First-principles data

BaOs2Si2 [I4/mmm] by r2SCAN => enthalpy of formation -0.46 eV/atom
orthorhombic YMgNi [Cmcm, orthorhombic] by r2SCAN => enthalpy of formation -0.29 eV/atom
hexagonal Ti2VCo3 [P63/mmc, hexagonal] by PBEsol => enthalpy of formation -0.38 eV/atom
LaHfN2 [P4/nmm] by r2SCAN => enthalpy of formation -1.66 eV/atom
trigonal NbNS [P3m1, trigonal] by r2SCAN+rVV10 => enthalpy of formation -1.03 eV/atom
tetragonal YB3 [P4/mbm, tetragonal] by PBE => enthalpy of formation -0.44 eV/atom
SrTc2O8 [P-3m1], no spin by PBE => enthalpy of formation -1.88 eV/atom
rhombohedral Li2Zr2CN2 [R-3m, rhombohedral] by r2SCAN => enthalpy of formation -1.20 eV/atom
monoclinic NaCrCl2 [P2/c, monoclinic] by r2SCAN+rVV10 => enthalpy of formation -1.31 eV/atom
monoclinic Ni2CoAlS4 [Cm, monoclinic] by r2SCAN => enthalpy of formation -0.68 eV/atom
hexagonal Zr5CuGe3 [P63/mcm, hexagonal] by r2SCAN => enthalpy of formation -0.74 eV/atom
monoclinic AuIrF8 [P21, monoclinic] by PBE => enthalpy of formation -1.31 eV/atom
rhombohedral CaMnTc2O6 [R3, rhombohedral] by r2SCAN => enthalpy of formation -2.07 eV/atom
monoclinic Hg2TeI2 [P21, monoclinic] by HSE06 => enthalpy of formation -0.37 eV/atom
WMoO3N [Pc] by r2SCAN => enthalpy of formation -1.62 eV/atom
tetragonal KCoO2 [I-42d, tetragonal] by r2SCAN+U => enthalpy of formation -1.42 eV/atom
LaNiGa [Pnma] by r2SCAN => enthalpy of formation -0.57 eV/atom
triclinic Mg2FeWO6 [P1, triclinic] by r2SCAN+U => enthalpy of formation -2.31 eV/atom
trigonal NaV2F6 [P-31c, trigonal] by r2SCAN+U => enthalpy of formation -3.10 eV/atom
rhombohedral YCuTe2 [R-3m, rhombohedral] by r2SCAN => enthalpy of formation -0.88 eV/atom
tetragonal Tl3PbF5 [P4/nmm, tetragonal] by r2SCAN+rVV10 => enthalpy of formation -2.11 eV/atom
trigonal MgIn2S2 [P-3m1, trigonal] by r2SCAN+rVV10 => enthalpy of formation -0.85 eV/atom
SbI3Cl6 [C2/m] by HSEsol => enthalpy of formation -0.49 eV/atom
orthorhombic Rb4LiTlO4 [I222, orthorhombic] by r2SCAN => enthalpy of formation -1.27 eV/atom